First-principles data

At the HSE06 ΔSCF on r2SCAN+rVV10 geometries level, a C atom (in a molecule with no bond to the surface; bonded to 2 H and 2 C; one of 2 alike) of intact adsorbed trimethyl(pyrrolidino)silane on α-cristobalite SiO2(101) with 4.9 single silanols per nm² (coverage 0.61 per nm²) (remark: not checked against measurements) shows a core-level C 1s binding-energy shift (relative to C bonded to 2 H and 2 C in gaseous SiMe3(NC4H8)) of -0.02 eV.